{"compound": "elementary step MoF* → Mo* + F* on Mo(110) in the presence of 8.9 preadsorbed C* per nm²", "system": "supercell area of 1.12 nm²", "method": "harmonic transition-state theory on rev-vdW-DF2", "remark": "this method missed its lab check on clean surfaces' barriers; the surface itself rearranges; the layer rearranges into a higher form than its reference, and a lower one may exist; the layer has a lower arrangement that the search missed; the barrier may be too high, as the path starts above the reactants' lowest state; may include a further rebuilding of the surface; the barrier may be too low, as DFT didn't follow the whole path", "log₁₀ of the forward rate constant k_f (s⁻¹) at 200 °C": 2.7, "log₁₀ of the forward rate constant k_f (s⁻¹) at 300 °C": 4.4, "log₁₀ of the forward rate constant k_f (s⁻¹) at 400 °C": 5.6}
{"compound": "gas-phase diatomic BiBr dissociating to Bi + Br", "method": "ωB97M-V//ωB97X-D3(BJ)", "remark": "not checked against measurements", "energy required to break the bond at T = 0 K [eV]": 2.60}